DFT results

oxygen vacancy near the a-SiO2/a-InGaZnO4 interface (0.8 Å from interface 1 on the amorphous InGaZnO4 side) was studied in TASK (remark: one site in one model; one charge is only metastable; the glass itself may hold the carrier; includes a wider rearrangement of the stack; an unsure charge correction; a lower structure may be missing; the same calculation in HSE06 missed its lab check), where its +2/+1 CTL referenced to the VBM of amorphous InGaZnO4 equals 2.90 eV.
Within DD-PBE0 on HSE06 geometries, Ta_Sn-Ga_Sn in tetragonal rutile SnO2 (charge +1, spin 1/2, about Cs symmetry, nucleus: Sn with 6 O at 2.00 to 2.19 Å, 2.19 Å from the atom with the most spin) is found to have a net spin within the atom's Voronoi cell of -0.006 electrons.